AgKS<sub>2</sub>O<sub>7</sub> (space group P-1, #2) by HSE06 -> theoretical band-gap energy 4.96 eV